1. a shorted capacitor of polar (Pca21) Hf0.5Zr0.5O2 (111) between Ru(0001) electrodes, 6 cation planes thick, ordered alloy, hcp Ru strained to fit the film, abrupt single-domain model, polarization counted from cubic fluorite, with 1/2 O removed for each outermost cation at its top interface, polarized away from the top interface, at the interface that the polarization points toward: r2SCAN+rVV10 (remark: not checked against measurements) distance between the film's outermost cation plane and the first electrode plane 2.79 Å, out-of-plane buckling of the electrode's atomic layer adjacent to the film 0.15 Å, net Bader charge on the half of the electrode adjacent to the interface -0.85 e/nm², average Bader charge of the film's outermost O atoms -1.27 e, signed distance from the film's outermost cation plane to its outermost oxygen atom (outward positive) 0.79 Å
2. shorted MIM capacitor with a wurtzite AlN(0001) dielectric and Au(111) electrodes, 8 cation planes thick, fcc Au strained to fit the film, abrupt single-domain model, at the interface that the polarization points away from: r2SCAN+rVV10 (remark: not checked against measurements; the electrode is strained by up to 6.6%) distance between the film's outermost cation plane and the first electrode plane 2.65 Å, out-of-plane buckling of the electrode's atomic layer adjacent to the film 0.00 Å, net Bader charge on the half of the electrode adjacent to the interface 1.75 e/nm², average Bader charge of the film's outermost N atoms -2.03 e, signed distance from the film's outermost cation plane to its outermost nitrogen atom (outward positive) 0.50 Å
3. short-circuited Pt(001)/PbTiO3(001)/Pt(001) capacitor with a tetragonal P4mm film, 13 cation planes thick, ending in TiO2, fcc Pt strained to fit the film, abrupt single-domain model, at the interface that the polarization points away from: r2SCAN+rVV10 (remark: not checked against measurements) distance between the film's outermost cation plane and the first electrode plane 2.34 Å, out-of-plane buckling of the electrode's atomic layer adjacent to the film 0.00 Å, net Bader charge on the half of the electrode adjacent to the interface 1.49 e/nm², average Bader charge of the film's outermost O atoms -1.10 e, signed distance from the film's outermost cation plane to its outermost oxygen atom (outward positive) 0.26 Å
4. TiC(001)/P4mm-BaTiO3(001)/TiC(001) capacitor under short-circuit boundary conditions, 17 cation planes thick, ending in BaO, rock-salt TiC strained to fit the film, abrupt single-domain model, at the interface that the polarization points away from: r2SCAN+rVV10 (remark: not checked against measurements; the electrode is strained by up to 8.2%) distance between the film's outermost cation plane and the first electrode plane 2.74 Å, out-of-plane buckling of the electrode's atomic layer adjacent to the film 1.03 Å, net Bader charge on the half of the electrode adjacent to the interface 1.22 e/nm², average Bader charge of the film's outermost O atoms -1.34 e, signed distance from the film's outermost cation plane to its outermost oxygen atom (outward positive) 0.30 Å
5. a shorted capacitor of wurtzite Al0.67Sc0.33N (0001) on Ti-ended TiN(111) and under Ru(0001), 8 cation planes thick, ordered alloy with zigzag chains of the rarer cation, rock-salt TiN and hcp Ru strained to fit the film, abrupt single-domain model, polarized toward the top interface, at the interface that the polarization points toward: r2SCAN+rVV10 (remark: not checked against measurements; the bottom electrode is strained by up to 5.6%) distance between the film's outermost cation plane and the first electrode plane 2.39 Å, out-of-plane buckling of the electrode's atomic layer adjacent to the film 0.28 Å, net Bader charge on the half of the electrode adjacent to the interface -4.31 e/nm², average Bader charge of the film's outermost N atoms -2.19 e, signed distance from the film's outermost cation plane to its outermost nitrogen atom (outward positive) -0.43 Å
6. a shorted capacitor of tetragonal (P4mm) BaTiO3 (001) between VN(001) electrodes, 17 cation planes thick, ending in TiO2, rock-salt VN strained to fit the film, abrupt single-domain model, at the interface that the polarization points toward: r2SCAN+rVV10 (remark: not checked against measurements) distance between the film's outermost cation plane and the first electrode plane 2.02 Å, out-of-plane buckling of the electrode's atomic layer adjacent to the film 0.15 Å, net Bader charge on the half of the electrode adjacent to the interface 2.04 e/nm², average Bader charge of the film's outermost O atoms -1.27 e, signed distance from the film's outermost cation plane to its outermost oxygen atom (outward positive) -0.03 Å
7. shorted MIM capacitor with a wurtzite AlN(0001) dielectric and Al(111) electrodes, 10 cation planes thick, fcc Al strained to fit the film, abrupt single-domain model, at the interface that the polarization points away from: r2SCAN+rVV10 (remark: not checked against measurements; an electrode reconstructed) distance between the film's outermost cation plane and the first electrode plane 2.85 Å, out-of-plane buckling of the electrode's atomic layer adjacent to the film 2.01 Å, net Bader charge on the half of the electrode adjacent to the interface 6.88 e/nm², average Bader charge of the film's outermost N atoms -2.41 e, signed distance from the film's outermost cation plane to its outermost nitrogen atom (outward positive) 0.62 Å
8. zero-bias (short-circuit) capacitor with W(110) contacts on both sides of a P21/c ZrO2(001) layer, 8 cation planes thick, clamped to the polar phase's lattice, twofold axis a along the polar phase's long axis, bcc W strained to fit the film, abrupt single-domain model, at the wider of its two interfaces: r2SCAN+rVV10 (remark: not checked against measurements; the film reconstructed here) distance between the film's outermost cation plane and the first electrode plane 2.62 Å, out-of-plane buckling of the electrode's atomic layer adjacent to the film 0.47 Å, net Bader charge on the half of the electrode adjacent to the interface 1.91 e/nm², average Bader charge of the film's outermost O atoms -1.26 e, signed distance from the film's outermost cation plane to its outermost oxygen atom (outward positive) 1.27 Å